Computed values

The neutral Va_{Ga} defect in GaInSc6 [P4/mmm, no. 123] (32-atom supercell, elemental reference states) was studied in r2SCAN+SOC, where its energy of formation equals 3.87 eV. Within HSE, NbO6Sr2Ta [P4/mmm, no. 123] is found to have a DOS near EF (about ±0.4 eV) of 0.208 states/eV per atom. The (100) surface of CaPt2GeSi [P4/nmm] (12.7 Å film) was studied in HSE (remark: doubtful: it includes the strain energy of another functional's geometry), where its surface energy per unit area equals 0.89 J m⁻². The Mo_{Ge} defect in CuAl2-type FeGe2 (1 in every 16 substituted) was studied in r²SCAN, where its DOS near EF (about ±0.4 eV) equals 0.446 states/eV per atom, its spin polarization near the Fermi level equals -1.90 %, its total magnetic moment per cell equals 14.37 μ_B and its largest local magnetic moment (spin contribution) equals 2.101 μ_B. The (010) surface of Ba2Se3 [Cmc21] (8.8 Å film) was studied in GGA-PBEsol, where its mean nearest-neighbour distance equals 2.893 Å, its film thickness (nucleus to nucleus) equals 5.502 Å and its closest atom–atom distance equals 2.748 Å. GaSe2TeY4 [P2/m, no. 10] was studied in r²SCAN, where its lattice parameter a equals 7.248 Å, its b-axis lattice constant equals 4.131 Å and its unit-cell edge length c equals 7.348 Å. Within r²SCAN, Ge substituting for Cr in Cr3Si [Pm-3n] (1 in 24) is found to have a DOS near EF (about ±0.4 eV) of 0.681 states/eV per atom. The Cd_{In} defect in wurtzite InSb (6.25% Cd doping) was studied in DFT-LDA, where its theoretical HOMO-LUMO gap equals 0.000 eV.